[PBEsol] (010)-oriented Mo2 Ta3 surface in Fmmm, no. 69, thickness t = 9.2 Å: density of states within about 0.2 eV of the Fermi level = 0.942 states/eV per atom
[r2SCAN] (100)-oriented Ni1 Pd1 Si2 surface in Pmn2₁, no. 31, thickness t = 6.8 Å: density of states within about 0.2 eV of the Fermi level = 0.412 states/eV per atom
[PBE] (100)-oriented Si1 Ti1 surface in Cmmm, no. 65, thickness t = 5.5 Å: density of states within about 0.2 eV of the Fermi level = 0.953 states/eV per atom
[AM05] α-Cr (remark: doubtful): density of states within about 0.2 eV of the Fermi level = 0.716 states/eV per atom, mean Fermi velocity = 5.190 10⁵ m/s
[PBE] (10-10)-oriented hexagonal YPdAl surface, thickness t = 18.6 Å: density of states within about 0.2 eV of the Fermi level = 0.756 states/eV per atom
[LDA] C8 Rb1 in P6/mmm, no. 191: density of states within about 0.2 eV of the Fermi level = 0.233 states/eV per atom
[PBEsol] C2 Ta1 V1 in P4/mmm, no. 123: density of states within about 0.2 eV of the Fermi level = 0.489 states/eV per atom, mean Fermi velocity = 5.334 10⁵ m/s
[PBE] (100)-oriented ordered Hf₀.₈Ti₀.₂C surface in C2/m, no. 12, thickness t = 9.3 Å: density of states within about 0.2 eV of the Fermi level = 0.500 states/eV per atom
[vdW-DF-cx] Al1 Ti1 in P4/nmm, no. 129: density of states within about 0.2 eV of the Fermi level = 0.956 states/eV per atom, mean Fermi velocity = 2.494 10⁵ m/s
[PBE] ordered Zr₀.₂₅Ti₀.₇₅N in C2/m, no. 12: density of states within about 0.2 eV of the Fermi level = 0.400 states/eV per atom
[r2SCAN+rVV10] Mo1 Re1 S4 in C2/m, no. 12, 2D form, 2-layer-thick film: density of states within about 0.2 eV of the Fermi level = 0.436 states/eV per atom
[AM05] C1 Co2 Se1 in Pmn2₁, no. 31: density of states within about 0.2 eV of the Fermi level = 0.705 states/eV per atom
[r2SCAN] SnBi, (100) film, about 9 Å thick, with In for the outermost Sn (remark: doubtful): density of states within about 0.2 eV of the Fermi level = 0.486 states/eV per atom
[PBEsol] (100)-oriented Al3 Co1 Ru2 surface in Cmmm, no. 65, thickness t = 4.1 Å: density of states within about 0.2 eV of the Fermi level = 1.458 states/eV per atom
[LDA] ordered NiGe₀.₅Si₀.₅, (100) surface slab, approximately 9 Å thick: density of states within about 0.2 eV of the Fermi level = 0.359 states/eV per atom
[PBE] Co1 Te1 in P6₃/mmc, no. 194: density of states within about 0.2 eV of the Fermi level = 0.808 states/eV per atom, mean Fermi velocity = 3.843 10⁵ m/s
[PBEsol] ordered W₀.₅Mo₀.₅Ge, (10-10) surface slab, approx. thickness 8 Å, P instead of the outermost Ge: density of states within about 0.2 eV of the Fermi level = 0.820 states/eV per atom
[WC] 1T-TaS₂ in P-3m1, no. 164, 2D form, layer number N = 1: density of states within about 0.2 eV of the Fermi level = 0.495 states/eV per atom
[PBE+D3(BJ)] Nb1 S2 Se2 W1 in Cm, no. 8, 2D form, 2-layer-thick film: density of states within about 0.2 eV of the Fermi level = 0.538 states/eV per atom
[PBEsol] WGeSi in C2/m, (100) surface, 12.0 Å film: density of states within about 0.2 eV of the Fermi level = 0.628 states/eV per atom
[PBEsol] SrFePdGe2 in I-4m2: density of states within about 0.2 eV of the Fermi level = 0.769 states/eV per atom, spin polarisation near the Fermi level = -25.69 %, largest spin moment on one atom = 2.042 μB
[PBE] ordered Ta₀.₇₅Nb₀.₂₅C in P4/mmm, no. 123: density of states within about 0.2 eV of the Fermi level = 0.336 states/eV per atom, shear modulus (Hill average) = 231.2 GPa, Young's modulus (Hill average) = 559.2 GPa, elastic constant C11 = 615.0 GPa, elastic constant C12 = 243.4 GPa, elastic constant C13 = 109.5 GPa
[r2SCAN+SOC] N2 Nb1 V1 in Cmc2₁, no. 36: density of states within about 0.2 eV of the Fermi level = 0.107 states/eV per atom
[WC] (110)-oriented Ti1 V2 W1 surface in Fm-3m, no. 225, thickness t = 6.5 Å: density of states within about 0.2 eV of the Fermi level = 1.575 states/eV per atom